DFT results

formula & space group & case & functional & remark & result \\
\hline
B3 Ru2 & P6$_{3}$/mmc & temperature: 1600 & PET-MAD, by classical dynamics at 300 K & - & linear CTE at 300 K (MD, universal potential) 6.4 ppm/°C \\
ThCu5Sn & Pnma & - & DFT-r2SCAN & - & calculated electronic band gap 0.0 eV \\
Al47 Mn1 Sc16 & I4/mmm & - & DFT-r2SCAN & - & incompressibility 93 GPa \\
europium(III) oxybromide & P4/nmm & - & r²SCAN+rVV10 & - & exfoliation energy (E$_{exf}$) 19.4 meV/Å²; exfoliation energy per unit area without the van der Waals term 4 meV/Å² \\
Sn2 Te5 & C2/m & - & r²SCAN+rVV10 & - & mass density 5.93 g/cm³; decomposition energy (negative if stable) 74 meV atom⁻¹; E$_{coh}$ per atom 2.87 eV atom⁻¹ \\
Ir3 Ru4 & P6$_{3}$/m & - & DFT-r2SCAN & - & mass density 16.87 g/cm³; decomposition energy (negative if stable) 15 meV atom⁻¹; E$_{coh}$ per atom 6.67 eV atom⁻¹; density of states at the Fermi level 0.76 per eV per atom \\
AuSbTe & C2/m & (100) surface & r²SCAN+rVV10 & - & ΔE$_{ads}$ (molecularly adsorbed H$_{2}$, this calculation's functional) -0.07 eV \\
Cr1 W8 & I4/mmm & Co at infinite dilution & DFT-r2SCAN & - & E$_{sol}$(Co) 0.47 eV; Co solution enthalpy at saturation 0.47 eV; misfit volume of Co 0.1 Å^3 \\
Al1 Ho2 Si2 & Immm & - & DFT-r2SCAN & - & elastic shear modulus 66 GPa; Young's modulus 162 GPa \\
lithium nitrate & R$\bar{3}$c & NSP calculation & r²SCANh & - & calculated electronic band gap 4.8 eV \\
Ca1 Ge2 O7 Zr1 & C2 & compare: mixture & DFT-PBEsol & - & volume V from the PBE functional revised for solids (PBEsol) 13.38 Å³ per atom; PBEsol formation energy -2.519 eV atom⁻¹ \\
Fe2GeSi & P4/mmm & interstitial Co & DFT-r2SCAN & for that concentration alone & binding energy of a single interstitial Co atom -4.25 eV \\